1. SrHSI (P6<sub>3</sub>mc), fixed SrHSBr cell: HLE16 calculated smallest direct gap 5.379 eV
2. Si<sub>3</sub>C<sub>2</sub> (Cm): PET-OMAD-S (machine-learned potential) lowest optical phonon at the zone centre (negative if imaginary) 152.0 cm⁻¹
3. Ir<sub>4</sub>Sb<sub>4</sub>TeSe<sub>3</sub> (R3): SOGGA volume 20 Å³ per atom
4. Ir<sub>4</sub>Bi<sub>4</sub>TeSe<sub>3</sub> (R3): r2SCAN meta-GGA (remark: without LO-TO splitting) highest zone-center phonon frequency 208 cm⁻¹
5. In<sub>2</sub>Si<sub>2</sub>O<sub>7</sub> (C2/m), -1% [001] uniaxial strain: HSE06 hybrid DFT calculated band gap 4.7 eV
6. 3C-SiC (F-43m), (111) plane strained biaxially by +0.5%: CAM-B3LYP calculated smallest direct gap 9.093 eV, energy relative to the unstrained cell 0.921 meV/atom, mean in-plane stress, positive in tension 3.142 GPa [lab value: unstrained SiC (3C, F-43m): smallest direct gap 6.0 eV (298 K)]
7. Zn<sub>2</sub>NiCu (P4/mmm): r2SCAN meta-GGA density 8.735 g/cm³, mean distance to the nearest neighbour 2.514 Å, lattice constant a 2.653 Å, lattice constant c 6.833 Å, mean distance from the Zn site to its 14 nearest neighbours 2.696 Å
8. AgAlSeS (I212121): HSE06 hybrid DFT density 4.433 g/cm³, mean distance to the nearest neighbour 2.380 Å, lattice constant a 5.798 Å, lattice constant b 5.955 Å, lattice constant c 10.67 Å, mean distance from Se to its 4 nearest neighbours 2.528 Å
9. BaAg<sub>2</sub>TiF<sub>8</sub> (P2/m), (100) plane strained biaxially by +0.75%: PBEsol+U energy relative to the unstrained cell 0.504 meV/atom, mean in-plane stress, positive in tension 0.713 GPa
10. BiSbAs<sub>2</sub> (R3m): r2SCAN+D3(BJ) (remark: without LO-TO splitting) highest zone-center phonon frequency 219 cm⁻¹
11. Rh<sub>2</sub>PtAl (P4/mmm): DFT (PBEsol) formation energy -0.6 eV per atom
12. AuCu<sub>2</sub>Zn (Pmmm): DFT (PBEsol) resistivity at 300 K 5 μΩ cm